| crystal | symmetry | system | method | remark | isotropic ⁶⁷Zn hyperfine coupling a [MHz] | axial ⁶⁷Zn hyperfine coupling b (A∥ = a + 2b) [MHz] |
|---|---|---|---|---|---|---|
| wurtzite ZnO | - | native oxygen interstitial, charge +1, spin 1/2, about C1 symmetry, nucleus: Zn with 4 O at 1.92 to 2.10 Å, 2.1 Å from the atom with the most spin | r2SCAN on HSE06 geometries | the isotropic part lacks core polarization | -12.0 | 3.27 |
| monoclinic InGaZnO4 | P2/m | hafnium-oxygen pair (Hf_In–O_i), Ga and Zn ordered in rows, charge 0, spin 1/2, on the In site with 6 O at a mean 2.19 Å, about Cs symmetry, nucleus: Zn with 6 O at 2.02 to 2.26 Å, 2.07 Å from the atom with the most spin | HSE06 | this charge is never the stable one; the isotropic part lacks core polarization | -23.0 | 0.72 |